According to r²SCAN ΔSCF on r²SCAN+rVV10 geometries, a Mo atom (bonded to 2 O and 2 Cl, and to Pd of the surface) of intact adsorbed MoO2Cl2 on adsorbate-free Pd(111) (coverage 0.95 per nm²) (remark: not checked against measurements; at best metastable, as a reacted form is lower; less sure for a transition metal in a compound) has a work-function-corrected Mo 3d5/2 BE shift (adsorbate-free surface Φ added) relative to Mo coordinated by 2 O and 2 Cl in gas-phase MoO₂Cl₂ of -4.46 eV, a Mo 3d5/2 initial-state CLS (vs. Mo bonded to 2 O and 2 Cl in gas-phase MoO₂Cl₂, adsorbate-free surface work function added) of -0.71 eV and a final-state (screening) part of the Mo 3d5/2 shift (relative to Mo bonded to 2 O and 2 Cl in gaseous MoO2Cl2, after adding the adsorbate-free surface's work function) of -3.75 eV.
At the RPBE on r²SCAN geometries level, lanthanum diffusing by the vacancy mechanism in nickel monoaluminide (No. 221) (on Al's site, paired with a vacancy of Al) (remark: not checked against measurements; activation energies built on it missed their lab check) shows a barrier to long-range 3D migration of 2.75 eV and a highest transition-state energy among the impurity hops, referenced to the ground-state impurity–vacancy complex of 2.75 eV.
According to GGA-PBEsol, lateral Sb diffusion within the coincidence-lattice interface of Rh(111) on Ti-terminated TiN(111) (matched at 16:13 surface cells, rotated by 13.9°, TiN strained by -0.4% and -0.4%) (remark: the same calculation in r2SCAN missed its lab check; an idealized interface) has an excess energy of Sb on a substitutional site over the most favorable Sb configuration there of 0.00 eV and a relative energy of the substitutional Sb–vacancy pair on Rh sites, referenced to the most stable Sb state there of 1.18 eV.
At the r²SCAN level, the vacancy-titanium pair (V_{O}–Ti_{Zr}) in monoclinic zirconium(IV) oxide (in its lowest form at each charge) (remark: the supercell may bias an open shell's anisotropy; not checked against measurements) shows a lowest principal elastic dipole moment at charge 0 (positive sign: defect expands the lattice) of -8.3 eV, an intermediate eigenvalue of the elastic dipole tensor in charge state 0 (positive for lattice expansion) of -4.7 eV and a highest principal component of the elastic dipole tensor, P_max (charge state 0, positive for expansion of the host) of -2.7 eV.
At the HSE level, Ga_As near the interface of pseudomorphic Al₀.₂₅Ga₀.₇₅As on GaAs(001) (0.9 Å into the GaAs from interface 1, at a site bonded to 4 Ga) (remark: one site in one model; not converged with the cell's size; this method missed its lab check) shows a disproportionation energy U_eff for 2 D^q → D^(q+1) + D^(q−1), q = +1 of 0.26 eV, a disproportionation energy U_eff for 2 D^q → D^(q+1) + D^(q−1), q = 0 of 0.35 eV and a disproportionation energy U_eff for 2 D^q → D^(q+1) + D^(q−1), q = -1 of 0.37 eV.
According to HSE06 on r²SCAN geometries, an In atom (neighbours O at 2.09, 2.11, 2.11, 2.14 and 2.21 Å; nearest metal Ga at 3.12 Å; 4.6 Å from the defect) at an O vacancy holding one H (charge 0; as H on metal; the missing O was bonded to 2 In and 1 Ga; nearest metals Ga at 1.9 Å, In at 2.3 Å, Zn at 2.7 Å, In at 2.7 Å and In at 3.6 Å) in a-InGaZnO₄ cooled at a rate of 270 × 10¹² K/s (remark: a learned potential made the glass; it may ionize in a larger cell; this form is never the stable one in HSE06) has a s-like net spin within the atom's PAW radius of 0.004 electrons, an α minus β p-electron population in the atom's PAW sphere of 0.001 electrons and a d contribution to the atomic spin moment inside the PAW sphere of 0.000 electrons.
At the r²SCAN level, Pd on Ti's site in Pb2ZrTiO6 (R3m) shows a minimum Pd–O interatomic distance in charge state 0 of 2.00 Å, a distance of the Pd atom from the lattice site, charge 0 of 0.13 Å, a minimum Pd–O interatomic distance in charge state -1 of 2.03 Å, a distance of the Pd atom from the lattice site, charge -1 of 0.11 Å, a minimum Pd–O interatomic distance in charge state -2 of 2.17 Å and a distance of the Pd atom from the lattice site, charge -2 of 0.07 Å.
At the LAK on r²SCAN geometries level, an O atom (bonded to 4 In; 3.16 Å from the defect) at two interstitial H from a split H2 (charge 0; as one H on metal and a hydroxyl; the metals nearest to either H are In at 1.9 Å, In at 2.0 Å, In at 2.5 Å, In at 2.6 Å and In at 2.7 Å) in amorphous InGaZnO_x (In/Ga/Zn molar ratio 10/1/1) (remark: such values missed their lab check; a learned potential made the glass) shows a nuclear quadrupole coupling constant C_Q of ¹⁷O of 2.27 MHz.
According to HSE06 on r²SCAN geometries, an In atom (bonded to 6 O at 2.09 to 2.37 Å) in amorphous In-Ga-Zn oxide (In:Ga:Zn = 5:1:3) (defect-free, quenched sample 5) (remark: such values missed their lab check, which had only other elements; a learned potential made the glass) has a ¹¹⁵In NQCC (C_Q) of -285 MHz.
According to a collision-limit estimate on ωB97M-V//PBE0-D3(BJ), the gas-phase reaction Rh(tfac)3 → Rh(tfac)2 + tfac (tfac: trifluoroacetylacetonato) (remark: not checked against measurements) has a log10 k∞ (s⁻¹), upper bound, 400 °C of -0.2.
According to PBEsol ΔSCF on r²SCAN geometries, Mg on Si's site next to O on C's site in 4H-SiC (P63mc) (4H polytype, charge 0, on the Si site with 4 C at 1.88 to 1.89 Å and the C site with 4 Si at 1.88 to 1.90 Å, atom: C with 3 Si at 1.80 to 1.82 Å and 1 Mg at 2.06 Å, 2.1 Å from the defect) (remark: such values missed their lab check) has a ΔEB(C 1s) relative to the same site in the perfect lattice of -1.17 eV and a ΔEB(C 1s) relative to the perfect-crystal C site average of -1.20 eV.
At the optB86b-vdW on r²SCAN geometries level, dissolved V in iridium(IV) oxide (No. 136) (rich limits set by the pure elements or spontaneous vacancies, ignoring other compounds) (remark: the same calculation in r2SCAN missed its lab check) shows an activation energy for Ir-vacancy-mediated diffusion at equilibrium under Ir-rich conditions, referenced to the most stable site of 6.92 eV and an activation energy for Ir-vacancy-mediated diffusion at equilibrium under O-rich conditions, referenced to the most stable site of 4.09 eV.